DFT results

adsorbate-free Ru (0001) facet, Ta atom (in C8H24N4Ta; bonded to 4 N, and to Ru of the surface) of reacted Ta(NMe2)5 (split into C8H24N4Ta (on Ru) and C2H6N (on Ru)), coverage 0.99 per nm²
functional: RPBE ΔSCF on r²SCAN+rVV10 geometries
remark: its lab check passed, but had no case like this; its calibration, in a metal, may not carry over; other products may be lower; less sure for a transition metal in a compound
tantalum 4f7/2 electron binding energy below the Fermi level after calibration against a single experimental peak: 23.75 eV

InGaZnO4 (amorphous, low density, 5.24 g/cm³), Ga atom (neighbours O at 1.80, 1.86 and 1.88 Å; H at 1.64 Å; nearest metal Zn at 2.98 Å; 1.64 Å from the defect) at an O vacancy holding two H (charge +2; as one H on metal and a hydroxyl; the missing O was bonded to 2 Ga and 1 Zn; nearest metals Ga at 1.7 Å, Ga at 1.9 Å, In at 4.0 Å, Ga at 4.0 Å and Zn at 4.2 Å)
functional: r²SCAN
remark: not checked against measurements; a learned potential made the glass; without the cell's charged background, about 0.2 eV higher per unit of positive charge; with the core hole its sign may differ
initial-state Ga 1s binding energy relative to the average for gallium in the defect-free film: 0.32 eV
initial-state Ga 1s core-level shift (CLS) from the same atom's binding energy in the pristine structure: 0.71 eV

freestanding HfO2 membrane with (010) faces and 12 cation layers, derived from the monoclinic P21/c polymorph, bare
functional: LDA on r²SCAN+rVV10 geometries
remark: not checked against measurements
surface energy γ (mean of both faces): 1.8 J/m^2
energy measured from that of the bulk P21/c monoclinic structure: 239.8 meV per cation
magnitude of the vacuum-level offset between the two faces: 0.00 eV

amorphous Si3N4 with 4.3 NH2 and 4.3 NH per nm², reaction Ru(tmm)(CO)3 → Ru(tmm)(CO)2* + CO (Ru(tmm)(CO)3 = tricarbonyl(trimethylenemethane)ruthenium) at a full inhibitor layer of 1,2,4-triazole (bound by triazole + NH2* → C2H2N3* + NH3; 3.4 per nm²), 1.16 nm² cell, gas at 10 Pa
functional: transition-state theory on optB88-vdW//r²SCAN+rVV10
remark: not checked against measurements; a higher saddle may lie on the way; a product has no bond to the surface, and might desorb; its edge-sharing tetrahedra may be unusually reactive; one patch of a glass that a learned potential made; the slab has a lower form; with estimated vibrations
log₁₀ of the net reaction rate per surface site (s⁻¹) at 150 °C, side reactions ignored: -15.0

the gas-phase dissociative electron attachment e⁻ + Ru(allyl)(CO) → Ru(CO) + allyl⁻
functional: B2GP-PLYP-D3(BJ)//ωB97X-D3(BJ)
remark: not checked against measurements
thermochemical threshold at 0 K: 2.55 eV

Cu_3 on F-terminated Si(100)-(2×1), one F per dimer atom, lowest form found, including any reaction with the surface
functional: GGA-PBEsol
remark: the same calculation in r2SCAN+rVV10 missed its lab check; an atom lies within the surface; it reacts with the surface, and a lower structure may well be missing
ΔE per atom relative to bulk metal: 1.14 eV
cohesive energy per atom of the adsorbed cluster, including its bonding to the surface, vs. free atoms (positive = bound): 2.93 eV

gas-phase reaction SiH2(CH3)2 → SiHCH3 + CH4
functional: r²SCAN-D4//PBE0-D3(BJ)
remark: the same calculation in ωB97M-V missed its lab check on main-group barriers
single-step activation enthalpy at 298 K: 292.1 kJ mol⁻¹

Mo(110), with half a layer of O in threefold hollows (2×1), O atom (bonded to C, and to 2 Mo of the surface) of intact adsorbed HCOOH, coverage 0.89 per nm²
functional: PBEsol ΔSCF on r²SCAN+rVV10 geometries
remark: at best metastable, as a reacted form is lower
oxygen 1s electron binding energy below the Fermi level after calibration against a single experimental peak: 532.93 eV

sinoite (Si2N2O), P-H pair (P_Si–H_i), charge +1, spin 1/2, about C1 symmetry, nucleus: Si with 1 O at 1.62 Å and 3 N at 1.72 to 1.74 Å, 2.82 Å from the atom with the most spin
functional: PBEsol on HSE06 geometries
remark: this charge is never the stable one; the isotropic part lacks core polarization
isotropic HFCC of ²⁹Si: -1.35 MHz
anisotropic ²⁹Si hyperfine constant b (A∥ = a + 2b): -0.58 MHz

isolated neutral Li–Si atom pair, lowest electronic state found, classical scattering by the repulsive part of the potential, Li striking Si at rest, by laboratory energy
functional: scalar-relativistic r²SCAN
remark: not checked against measurements
Sn(E = 125 eV): 53.8 eV Å²
Sn(E = 374 eV): 77.2 eV Å²
Sn(E = 1247 eV): 86.7 eV Å²
Sn(E = 3741 eV): 78.3 eV Å²

Cl in place of one Rh atom 1.8 Å below the Rh(100) surface
functional: rev-vdW-DF2
remark: this method missed its lab check on pure metals; metastable, as the impurity lies over 1 eV lower away from the site
substitution energy of Cl for Rh (Cl referenced to gas-phase HCl minus ½ H2, Rh to solid Rh): 3.55 eV
energy of segregation from the corresponding site 3.7 Å deep to this site (negative if favorable): 0.18 eV

bare (110) face of tungsten, reaction Ru(tmm)(CO)3 → C7H5O3Ru* + H* (by C-H scission; Ru(tmm)(CO)3 = tricarbonyl(trimethylenemethane)ruthenium) at a full inhibitor layer of trimethoxy(propyl)silane (bound by Si(nPr)(OMe)3 → SiC5H13O2* + CH2O* + ½ H2; 2.0 per nm²), less one molecule per cell,, 1.48 nm² cell, gas at 10 Pa
functional: transition-state theory on r²SCAN+rVV10
remark: not checked against measurements; the reference layer relaxed to a lower form; with estimated vibrations
log₁₀ of the net reaction rate per surface site (s⁻¹) at 150 °C, side reactions ignored: 4.2
log₁₀ of the net reaction rate per surface site (s⁻¹) at 250 °C, side reactions ignored: 4.2
log₁₀ of the net reaction rate per surface site (s⁻¹) at 350 °C, side reactions ignored: 4.1

zincblende SiC, substitutional Cr on the C site (CrC), charge +1, 3 unpaired electrons, Cr relaxed off the site, like an interstitial beside a vacancy, no free-carrier scattering
functional: r²SCAN + T-matrix and Boltzmann transport
remark: this method missed its lab check on dopants that give free carriers; the defect's scattering is probably a little low; leaves out scattering by the defect's spin or reorientation; may not be converged in the phonon mesh
critical defect density nc for a 10% loss of lattice thermal conductivity (LTC) at 300 K: 2.2e+18 cm^-3
critical defect density nc for a 50% loss of lattice thermal conductivity (LTC) at 300 K: 3.9e+19 cm^-3

elementary step CH3CCHC(CH3)O* → CH3CCHC(CH2)O* + H* at the Co/Si-terminated (100) surface of CoSi
functional: RPBE//rev-vdW-DF2
remark: not checked against measurements
reaction energy at infinite separation of the adsorbed species: 0.14 eV

a-SiO_x with x = 1.75 (simulation cell: Si40O70), reaction Si-O + HF → Si-F + H-O of one molecule with one Si-O bond, at one 1.62 Å bond picked as typical, with the attacked Si bonded to 4 O, and the leaving O to 2 Si at an angle of 135° to the bond
functional: r²SCAN+rVV10
remark: barely checked against measurements; the glass is a bond-switching model; probably about 0.2 eV too low, to judge by coupled cluster on molecules; the attacked bond doesn't fully break; a higher saddle may lie on the way
transition-state energy relative to the gas-phase molecule and pristine glass: 0.98 eV
energy barrier relative to the most stable pre-reaction complex at the bond: 1.48 eV

gas-phase ion-pair formation e⁻ + ZnEt(SMe) → Zn(SMe)⁻ + C2H5⁺ + e⁻
functional: CCSD(T)//ωB97X-D3(BJ)
remark: not checked against measurements
thermochemical threshold at 0 K: 9.35 eV

α-quartz SiO2 (P3221), C on O's site next to interstitial F, in its lowest form at each charge
functional: DD-r²SCAN
remark: not checked against measurements
lowest diagonal component of the elastic dipole tensor in its principal axes, for charge state +1 and a Fermi level at the valence band edge (positive if it swells the crystal): -0.4 eV
middle eigenvalue of the elastic dipole tensor, charge state +1, EF at the valence band maximum (positive for lattice expansion): 3.5 eV
most positive principal value of the elastic dipole tensor for charge state +1, Fermi level pinned at the VBM (positive for an expansive defect): 5.1 eV

isolated neutral Cd–Cs atom pair, lowest electronic state found
functional: scalar-relativistic r²SCAN
energy gap between the two lowest electronic configurations found at 1 Å: 0.45 eV
energy gap between the two lowest electronic configurations found at 1.1 Å: 0.81 eV
energy gap between the two lowest electronic configurations found at 1.3 Å: 0.96 eV
energy gap between the two lowest electronic configurations found at 1.4 Å: 0.88 eV
energy gap between the two lowest electronic configurations found at 1.5 Å: 0.85 eV
energy gap between the two lowest electronic configurations found at 1.6 Å: 0.88 eV

Si32C16O48H32 model of organosilicate glass (SiCOH) in which one bridge in four is CH2, reaction Si-O + HBr → Si-Br + H-O of one molecule with one Si-O bond, at one 1.63 Å bond picked for a low transition state, with the attacked Si bonded to 3 O and 1 C, and the leaving O to 2 Si at an angle of 130° to the bond
functional: PBE0-D3(BJ) on r²SCAN+rVV10 geometries
remark: the glass is a bond-switching model
calculated zone-centre energy gap of the cell prior to the molecule's arrival: 7.01 eV
calculated supercell band gap at Γ with the unreacted molecule nearby: 7.01 eV

bare bixbyite In2O3(111), reaction In* + Hdmae(g) → In(dmae)* + H* (on O) (dmae = 2-dimethylaminoethoxide) at a top In atom (originally bonded to 5 O), 1.78 nm² cell
functional: r²SCAN+rVV10
remark: not checked against measurements
energy change on ligand uptake: -2.48 eV

conversion of H2O and Si(OH)2(NHSiH3)(CH2SiH3) to SiH3(NH2) and Si(OH)3(CH2SiH3) in an aqueous medium, undissociated molecules at 1 mol/L in pure water, no explicit solvent
functional: PBE0-D3(BJ)/SMD//B3LYP-D4
remark: checked against only a few measurements
ΔrG(25 °C): -34.0 kJ mol⁻¹

bare Cu(111), reaction toluidine → C7H8N* + H* (by C-H scission; toluidine = p-toluidine), 0.88 nm² cell, gas at 10 Pa
functional: transition-state theory on optB88-vdW//r²SCAN+rVV10
remark: r2SCAN+rVV10 missed its lab check on sticking probabilities; assumes that the H is carried off
log₁₀ of the net reaction rate per surface site (s⁻¹) at 150 °C, side reactions ignored: -5.1
log₁₀ of the net reaction rate per surface site (s⁻¹) at 250 °C, side reactions ignored: -4.3
log₁₀ of the net reaction rate per surface site (s⁻¹) at 350 °C, side reactions ignored: -3.7
log₁₀ of the net reaction rate per surface site (s⁻¹) at 450 °C, side reactions ignored: -3.3

slab model of the tetragonal HfO2 (101) surface (P42/nmc, free-standing, 6 cation layers), indexed on a 3.6 × 3.6 × 5.2 Å cell, bare, doped with 2 Al for Hf and 1 O vacancy per 45 Å² cell, dopants in the second cation layer
functional: r²SCAN on r²SCAN+rVV10 geometries
remark: not checked against measurements; the doped film is only metastable
E_sol (α-Al2O3 and m-HfO2 references): 0.540 eV per Al
doping-induced change in the vacuum level difference (dopant-side surface minus opposite surface): -0.84 eV

Al7BN8 (Cm, no. 8), substitutional Zr on the Al site (ZrAl), an ordered alloy, on the 4b site with 4 N neighbours at a mean 1.90 Å
functional: HSE06
remark: less sure for a partly filled d or f shell; a charge may not be stable; the carriers may be the host's own; the host's gap may be too narrow; this method missed its lab check
trap level Et − Ev (-1/-3): 5.00 eV
trap depth Ec − Et (-1/-3): 0.05 eV